First-principles data

With r2SCAN meta-GGA, we obtain for an O atom (bonded to 1 In, 1 Ga and 1 Zn; 3.37 Å from the defect) at interstitial H (charge +1; as a hydroxyl; nearest metals Zn at 2.4 Å, Ga at 2.5 Å, Ga at 2.5 Å, In at 2.6 Å and In at 3.0 Å) in amorphous InGaZnO4 with a low mass density of 5.53 g cm⁻³ (remark: such values missed their lab check; a learned potential made the glass) a quadrupole coupling C_Q of ¹⁷O of 6.06 MHz and a field-gradient asymmetry η of 0.50.